bare Pt(111), surface Pt atom (bonded to 9 Pt, and to Cl of the adsorbate; level with the adsorbate-free surface's top heavy atom; one of 3 alike) beside reacted SiMe3Cl (split into C3H9Si (on Pt) and Cl (on Pt)), coverage 0.94 per nm² / RPBE ΔSCF on r2SCAN+rVV10 geometries (remark: its lab check passed, but had no case like this; other products may be lower) / Pt 4f7/2 core-electron binding energy (CEBE) from E_F on a scale anchored to one measured line: 70.94 eV / ΔE_B(Pt 4f7/2) relative to the substrate line: -0.13 eV